DFT results

tetragonal Y2PdIn8 [#123]
functional: r²SCAN
CIELAB lightness: 86
CIELAB a* (+ red, − green): -1
b* coordinate in CIELAB colour space: 1
C*: 1

PrPdGa [Pnma]
functional: r²SCAN
CIELAB lightness: 77
CIELAB a* (+ red, − green): 5
b* coordinate in CIELAB colour space: 8
C*: 10

hexagonal Zr4AuGaC2 [#187]
functional: r²SCAN
CIELAB lightness: 71
CIELAB a* (+ red, − green): 6
b* coordinate in CIELAB colour space: -2
C*: 7

Y3Rh2Ga [P4/mmm]
functional: r²SCAN
CIELAB lightness: 74
CIELAB a* (+ red, − green): 3
b* coordinate in CIELAB colour space: 2
C*: 4